DFT results

Crystal; Space group; Method; Remark; Alloy formation enthalpy from the Cm parent compounds Be2CdZnTe4 and Be2CdZnSe4 [meV per atom]
Be2CdZnTe2Se2; #8; HSE06; doubtful: it includes the strain energy of another functional's geometry; 26.13